{"compound": "wurtzite GaN", "space_group": "P63mc", "system": "interstitial Cu, charge +1", "method": "HSE06", "nearest-neighbor Cu–N distance (3 N atoms) [Å]": 2.00, "harmonic copper–nitrogen stretch constant for the 3 closest nitrogen atoms [eV/Å²]": 6.6, "nearest-neighbor Cu–Ga distance (6 Ga atoms) [Å]": 2.38, "harmonic copper–gallium stretch constant for the 6 closest gallium atoms [eV/Å²]": 5.4}
{"compound": "amorphous Si3N4 film surface with NH2 and NH site densities of 4.3 and 4.3 nm⁻², respectively", "system": "reaction CF3COOH → C2O2F3* + H*, simulation cell cross-section 1.16 nm²", "method": "HSE06-D3(BJ)//r2SCAN+rVV10", "remark": "not checked against measurements; its edge-sharing tetrahedra may be unusually reactive; one patch of a glass that a learned potential made; the slab has a lower form", "adsorbed-product state energy with respect to the isolated reactants [eV]": -1.38}
{"compound": "pristine Ru(0001)", "system": "reaction HfCl4 → HfCl3* + Cl* at a full inhibitor layer of CF3COOH (bound by CF3COOH → C2O2F3* + ½ H2; 6.3 per nm²), 10 Pa gas pressure, 1.57 nm² cell", "method": "transition-state theory on rev-vdW-DF2//r2SCAN+rVV10", "remark": "not checked against measurements; the inhibitors move aside, over an unknown barrier; with estimated vibrations", "log10 of net reaction events per site per second at 150 °C, disregarding competing reactions": -29.1, "log10 of net reaction events per site per second at 250 °C, disregarding competing reactions": -23.6, "log10 of net reaction events per site per second at 350 °C, disregarding competing reactions": -19.9}
{"compound": "amorphous SiO2 surface with an OH density of 4.1 nm⁻²", "system": "reaction O-H* + Hf(NEtMe)4 → O-Hf(NEtMe)3* + HNEtMe (Hf(NEtMe)4 = tetrakis(ethylmethylamido)hafnium) at a full inhibitor layer of acetic acid (bound by AcOH + OH* → C2H3O2* + H2O; 3.4 per nm²), less one molecule per cell,, simulation cell cross-section 1.45 nm²", "method": "optB88-vdW//r2SCAN+rVV10", "remark": "not checked against measurements; from a constrained structure, not a true saddle; one patch of a glass that a learned potential made; the slab has a lower form", "saddle-point energy relative to the isolated reactants [eV]": -1.22, "activation energy Ea referenced to the adsorbed state [eV]": 0.00}
{"compound": "reaction Ti(N(CH3)2)* → Ti(CH3NCH2)* + H* on N/Ti-terminated TiN(100)", "method": "harmonic transition-state theory on rev-vdW-DF2", "remark": "this method missed its lab check on barriers; the barrier may be too low, as DFT didn't follow the whole path", "log₁₀ of the forward rate constant kf (s⁻¹) at 200 °C": 8.0, "log₁₀ of the forward rate constant kf (s⁻¹) at 300 °C": 8.9, "log₁₀ of the forward rate constant kf (s⁻¹) at 400 °C": 9.5}
{"compound": "interstitial O2 in a-InGaZnO with In:Ga:Zn = 10:1:1", "system": "void-adjacent site where it sits as triplet O2 in charge state 0, one O not bonded to any metal, the other bonded to In at 2.43 Å", "method": "HSE06", "remark": "a learned potential made the glass; not checked against measurements, and a related check on crystals missed; one site in one model", "(0/2−) thermodynamic transition level below the conduction band edge [eV]": 0.36, "(0/−) thermodynamic transition level below the conduction band edge [eV]": 0.52, "(−/2−) thermodynamic transition level below the conduction band edge [eV]": 0.20}
{"compound": "SiHF3* on Si-terminated t-MoSi2(112)", "method": "rev-vdW-DF2", "F-Si bond length of the adsorbed species [Å]": 1.59, "Si-H bond length of the adsorbed species [Å]": 1.47}
{"compound": "silicon (Si)", "space_group": "Fd-3m, cubic", "system": "B on an interstitial site at the Shockley partial with a 90° angle between Burgers vector and dislocation line, Burgers vector 1/6⟨112⟩, line along ⟨110⟩, glide plane (111), core structure: glide set, with the double-period reconstruction, one defect per 15.4 Å of line", "method": "r2SCAN", "distance between boron and its closest atom in the bulk, charge +1 [Å]": 2.02, "Löwdin charge of B in the bulk, charge state +1 [e]": -0.68}